crystal & case & theory & remark & core-level Sc 2p3/2 binding-energy shift (relative to Sc bonded to 15 C in gaseous Sc(MeCp)3) [eV] & initial-state part of the Sc 2p3/2 shift (relative to Sc bonded to 15 C in gaseous Sc(MeCp)3) [eV] & final-state (screening) part of the Sc 2p3/2 shift (relative to Sc bonded to 15 C in gaseous Sc(MeCp)3) [eV] \\
\hline
α-cristobalite SiO2(101) with 4.9 single silanols per nm² & Sc atom (bonded to 11 C, and to O of the surface) of intact adsorbed Sc(MeCp)3, coverage 0.61 per nm² & r2SCAN ΔSCF on r2SCAN+rVV10 geometries & not checked against measurements; partly dissociated, with a bond stretched by over 18%; less sure for a transition metal in a compound & -0.52 & -0.01 & -0.51 \\